First-principles data

[HSE] Ag3SbI2F6 (C2/m, no. 12): calculated Eg = 2.86 eV
[HSE] thallium silver plutonium selenide (Tl2Ag2PuSe4) (C2/m, no. 12): calculated Eg = 0.88 eV
[HSE] SrZrTe4 (Cmcm): calculated Eg = 0.00 eV
[HSE] BaSn2O3 (Pnna): calculated Eg = 1.48 eV
[r²SCAN] yttrium cobalt silicide (Y2CoSi) (P2_1/m, no. 11): calculated Eg = 0.00 eV
[HSE] praseodymium cobalt germanide (Pr3CoGe2) (Pnma, no. 62) (remark: 4f levels left out): calculated Eg = 0.00 eV
[HSE] Rb2(O2)F6 (P1): calculated Eg = 2.85 eV
[HSE] 3R-tantalum disulphide (R3m, no. 160): calculated Eg = 0.46 eV